Ge₂Ru₂Sc (space group I4/mmm) by r²SCAN -> density of states within about 0.4 eV of the Fermi level 0.516 states/eV per atom
RhSnZr₆ (space group Pm3̄) by GGA-PBEsol -> density of states within about 0.4 eV of the Fermi level 1.103 states/eV per atom
6R-Se₂Ta, Y_Ta (site 1 of 2), 1 out of 8 by mBEEF (remark: doubtful: the cells may differ in a second way, such as a distortion that only some of them made, so their differences needn't come from the stated change) -> density of states within about 0.4 eV of the Fermi level 0.440 states/eV per atom
Cu₄InPd₇ (space group P1̄) by r²SCAN (remark: doubtful: the average over energy may be far from the value at the Fermi level itself, and can even change the other way) -> density of states within about 0.4 eV of the Fermi level 0.521 states/eV per atom
ordered Sn₀.₅Ge₀.₅ (space group Cm), V_Ge⁰ (next to 2 Ge and 2 Sn), cell size N_atoms = 36 by LDA -> density of states within about 0.4 eV of the Fermi level 0.245 states/eV per atom
Ge₂Pd₆S (space group P6̄2m), Mn_Pd (4-fold site), 8.33% Mn substitution by GGA-PBEsol -> density of states within about 0.4 eV of the Fermi level 0.405 states/eV per atom, spin polarisation near the Fermi level -11.29 %, net spin moment of the cell 1.482 μB, largest spin moment on one atom 1.940 μB
WNi12Zn3 (space group P4/mmm) by v2-sregTM -> density of states within about 0.4 eV of the Fermi level 0.796 states/eV per atom, spin polarisation near the Fermi level -33.37 %, largest spin moment on one atom 0.433 μB
CoHfInPt (space group R3m), Hg_In, 1 out of 8 by GGA-PBEsol -> density of states within about 0.4 eV of the Fermi level 0.574 states/eV per atom, net spin moment of the cell 0.052 μB, largest spin moment on one atom 1.190 μB
ordered Ti₅Ge₁.₅Si₁.₅ (space group Amm2) by r²SCAN -> density of states within about 0.4 eV of the Fermi level 0.651 states/eV per atom
Ga2Al2N3As (space group Cm), neutral As-on-Ga antisite (site 3 of 4), 32-atom cell by GGA-PBEsol (remark: doubtful: it relaxed to a cell whose proportions differ from the given one's by over 8%) -> density of states within about 0.4 eV of the Fermi level 0.074 states/eV per atom
Au₂Ca₅Sn (space group Fmmm) by r²SCAN+SOC -> density of states within about 0.4 eV of the Fermi level 0.606 states/eV per atom
ordered Ta₀.₅Nb₀.₅W (space group F4̄3m), Pb_Nb, 1 out of 8 by MS0 (remark: doubtful) -> density of states within about 0.4 eV of the Fermi level 0.681 states/eV per atom